Computed values

compound, space group, system, functional, remark, E_surf [J/m2], observed
tetragonal Zr2CN (110) surface, "P4/mmm, no. 123", slab thickness = 13.8 Å, LDA, doubtful: it includes the strain energy of another functional's geometry, 1.81, -
Al, Fm-3m, "(111) surface, 20.9 Å film", LDA, -, 0.96, "Al (fcc, Fm-3m): mean surface energy = 1.1 J/m²"